DFT results

gaseous Co(NH2)(cod), name: amido(1,5-cyclooctadiene)cobalt by B2GP-PLYP-D3(BJ)//ωB97X-D3(BJ) (remark: the singlet is spin-contaminated, so the true gap may differ much; spin-contaminated) → electronic energy of the singlet relative to the triplet 0.29 eV
aqueous oxidation of the Ge-Ge bond of Ge(OGeH3)2(GeH3)-GeH3 (a cluster model of germanium under its native oxide) by HO2⁻, 3 further explicit waters, etchant at 1 mol/L, multistep oxidation by LC-ωPBE-D3(BJ)/SMD//B3LYP-D4 (remark: this method missed its lab check; the vibrations don't confirm a saddle) → Gibbs energy of the first transition state relative to the separated reactants (Ge-O forms, 25 °C) 34.8 kJ/mol